DFT results

Q: What does HISS give for a (010)-oriented surface of monoclinic CrNbTe<sub>5</sub> (P2<sub>1</sub>/m, #11) (film thickness 9.3 Å) (remark: doubtful: it includes the strain energy of another functional's geometry)?
A: The γ<sub>surf</sub> is 0.6 J/m^2.

Q: What does DFT-HSE06 give for a (101)-oriented surface of tetragonal GeTi<sub>2</sub> (I4/mcm, #140) (film thickness 11.7 Å)?
A: The workfunction is 3.6 eV.

Task: estimate the DFT (LDA) result for neutral calcium on the gold site in orthorhombic AuCa<sub>2</sub>Pt (Amm2, #38) (24-site supercell).
Answer: electronic density of states near the Fermi level (within about 0.4 eV) 0.446 states/eV per atom

Q: What does DFT-r2SCAN give for a (100)-oriented surface of tetragonal AgGaLa<sub>6</sub> (I4/mmm, #139) (film thickness 13.3 Å)?
A: The workfunction is 2.9 eV.